Calculated properties

Within r2SCAN meta-GGA, the Au_Co defect in tetragonal CoLa5Sn in P4/mmm, No. 123 (substitution level 1/4) is found to have a ΔE_sub of -1.68 eV.
Within HSE06 hybrid DFT, the W_Mo defect in hexagonal AlMoNTi in P6_3mc, No. 186 (substitution level 1/8) is found to have a ΔE_sub of 0.42 eV.
Within PET-OMat-S (machine-learned potential), the Li_In defect (11-fold site) in trigonal In3Pt2 in P-3m1, No. 164 (substitution level 1/18) is found to have a ΔE_sub of -0.59 eV.
The Si_Al defect (site 2 of 3) in tetragonal Al4Cu3La2Pt in P-4m2, No. 115 (substitution level 1/16) was studied in DFT (PBEsol), where its ΔE_sub equals -0.38 eV.
C substituting for B in Li2B2S5 in Cmcm (1 in 8) was studied in PBEsol+D3(BJ) (remark: doubtful: it includes the strain energy of another functional's geometry), where its ΔE_sub equals 3.12 eV.
W substituting for Nb in TaNbRu4Rh2 in P4/mmm (1 in 4) was studied in optPBE-vdW (remark: doubtful: it includes the strain energy of another functional's geometry), where its ΔE_sub equals 0.62 eV.
The Bi_S defect (site 1 of 2) in monoclinic CdCu2S3SiTe in Cm, No. 8 (substitution level 1/12) was studied in r²SCAN+D4, where its ΔE_sub equals 2.82 eV.
Within r²SCAN+SOC, In substituting for Sn in Zr5BSn3 in P63/mcm (1 in 12) (remark: doubtful: it includes the strain energy of another functional's geometry) is found to have a ΔE_sub of 0.69 eV.
Within DFT (PBEsol), the Sb_S defect in orthorhombic CdHg3STe3 in Amm2, No. 38 (substitution level 1/4) is found to have a ΔE_sub of 0.97 eV.
Within N12, the Pd_Zn defect in zinc oxide (substitution level 1/18) (remark: doubtful: it includes the strain energy of another functional's geometry) is found to have a ΔE_sub of 4.61 eV.
Within r2SCAN meta-GGA, Hf substituting for Ta in Ta2W3Mo2 in C2/m (1 in 8) is found to have a ΔE_sub of 0.77 eV.
Within DFT-LDA, the Sb_Ge defect in orthorhombic Ag2GeMgS4 in Pmn2_1, No. 31 (substitution level 1/4) (remark: doubtful: it includes the strain energy of another functional's geometry) is found to have a ΔE_sub of 1.50 eV.
Within mBEEF, the Pb_Ag defect in tetragonal AgAlHg2Te4 in I-42m, No. 121 (substitution level 1/4) (remark: doubtful: it includes the strain energy of another functional's geometry) is found to have a ΔE_sub of 0.72 eV.
The B_Ge defect in orthorhombic Ag2GeS3 in Cmc2_1, No. 36 (substitution level 1/6) was studied in HSE06 hybrid DFT (remark: doubtful: it includes the strain energy of another functional's geometry), where its ΔE_sub equals 1.22 eV.
The Pb_Sb defect in tetragonal silver antimony telluride in I4_1/amd, No. 141 (substitution level 1/8) was studied in r²SCAN+rVV10 (remark: doubtful), where its ΔE_sub equals -0.72 eV.
Within SevenNet-l3i5 (machine-learned potential), the Bi_Pt defect (next to 6 Te) in monoclinic Pt2Te3 in C2/m, No. 12 (substitution level 1/12) is found to have a ΔE_sub of 1.46 eV.
Within DFT-LDA, O substituting for N in CrWCN in P3m1 (1 in 9) (remark: doubtful: it includes the strain energy of another functional's geometry) is found to have a ΔE_sub of 0.91 eV.
Within DFT (PBEsol), the Sn_Ga defect in tetragonal Ca2GaInN2 in P4mm, No. 99 (substitution level 1/4) is found to have a ΔE_sub of 0.54 eV.
Within DFT-LDA, the As_Si defect (3-fold site) in orthorhombic PtSi2Zr in Cmcm, No. 63 (substitution level 1/36) (remark: doubtful: it includes the strain energy of another functional's geometry) is found to have a ΔE_sub of 0.99 eV.
Within HSE06 hybrid DFT, Ge substituting for Pt in L12 TiPt3 in Pm-3m (1 in 24) is found to have a ΔE_sub of 2.45 eV.
The Ge_Sn defect in cubic AgCu4Sn in F-43m, No. 216 (substitution level 1/4) was studied in DFT (PBEsol), where its ΔE_sub equals 0.65 eV.
The Mo_Al defect in rhombohedral Al6Ge5 in R-3c, No. 167 (substitution level 1/24) was studied in DFT (PBEsol), where its ΔE_sub equals 1.64 eV.
The Hf_Ti defect (next to 4 Co, 6 Ti and 4 W) in tetragonal Co3Ti4W in P4/mmm, No. 123 (substitution level 1/16) was studied in DFT (PBEsol), where its ΔE_sub equals 0.41 eV.
Within vdW-DF3-opt2, the Sn_In defect (site 2 of 3) in orthorhombic Al3As8Ga2In3 in P222, No. 16 (substitution level 1/6) (remark: doubtful: it includes the strain energy of another functional's geometry) is found to have a ΔE_sub of 0.82 eV.